Simulation summary

[r²SCAN] LaRhGa in P63/mmc: density of states within about 0.4 eV of the Fermi energy = 0.708 states/eV per atom
[optB88-vdW] CuAuF5 in C2/c, monoclinic, chromium-for-copper substitution (Cr_Cu), sublattice concentration 1/4 (remark: doubtful: the run may have ended in a false, metastable or unconverged electronic or spin state): calculated widest DOS gap near the Fermi level EF = 0.209 eV, calculated ε(lowest unoccupied) − ε(highest occupied) = 0.000 eV
[r²SCAN] Al5As3Se3 in Pmm2, orthorhombic: Hill-averaged shear modulus GH = 30.62 GPa, modulus of elasticity (Hill average) = 76.98 GPa, VRH Poisson's ratio = 0.257, aggregate compressional wave velocity VP = 5.003 km s⁻¹, isotropic aggregate VS = 2.860 km s⁻¹, Debye temperature derived from elastic moduli = 327.7 K
[HSE06] Ba3CaRu2O9 in P63/mmc, neutral Ru interstitial, 30-atom cell (remark: not the ground state): maximum host-atom displacement = 0.680 Å
[TM] MgZn2N2(11-20) surface in P-3m1, trigonal, thickness t = 9.9 Å: IP = 4.43 eV
[MACE-MPA-0 (machine-learned potential)] CaRh2GaGe(100) surface in I4mm, tetragonal, thickness t = 8.3 Å: γ_surf = 1.26 J/m2
[PBEsol] BaCaLa2Rh in P2/m, monoclinic, cadmium-for-calcium substitution (Cd_Ca), sublattice concentration 1/6: density of states within about 0.4 eV of the Fermi energy = 1.080 states/eV per atom
[r²SCAN+rVV10] CaRh2Ge2(100) surface in I4/mmm, tetragonal, thickness t = 4.1 Å: calculated bandgap energy = 0.00 eV
[r²SCAN+D3(BJ)] Nb3WSe8 in Cm, sheet, 1 layer: cleavage energy Ecl = 0.47 J/m2
[PBEsol] ScAlSe2Te in Imm2, orthorhombic: V/N = 25.0 Å^3/atom
[PBEsol] BaMg2Ag4Zn(11-20) surface in R-3m, rhombohedral, thickness t = 9.2 Å: calculated bandgap energy = 0.00 eV
[HSE06] Mg2VO3 in C2/m, monoclinic, neutral magnesium-on-vanadium antisite (Mg_V), supercell size: 48 atoms (remark: doubtful: the run may have ended in a false, metastable or unconverged electronic or spin state): calculated widest DOS gap near the Fermi level EF = 1.841 eV, calculated ε(lowest unoccupied) − ε(highest occupied) = 1.841 eV, total spin magnetic moment of the cell = 1 μ_B
[PBEsol] LaYInGa in F-43m, cubic: elastic stiffness coefficient c44 = 48.87 GPa, VRH Poisson's ratio = 0.292, aggregate compressional wave velocity VP = 3.903 km s⁻¹, isotropic aggregate VS = 2.117 km s⁻¹, Debye temperature derived from elastic moduli = 238.1 K
[PET-OMAD-S (machine-learned potential)] Mg4Ru2IrAu in C2/m, monoclinic: V/N = 15.1 Å^3/atom
[r²SCAN] Hf2ZrTiN4 in P3m1: density of states within about 0.4 eV of the Fermi energy = 0.276 states/eV per atom
[r²SCAN] Fe5B2Si in I4/mcm, Cd substituting for Si, 1 in 4: substitution energy = 3.40 eV